intermetallic Sc₂Zr₃In₃ (space group #47); r2SCAN; elastic constant (C44) 67.5 GPa; elastic constant (C55) 67.3 GPa; elastic constant (C66) 43.9 GPa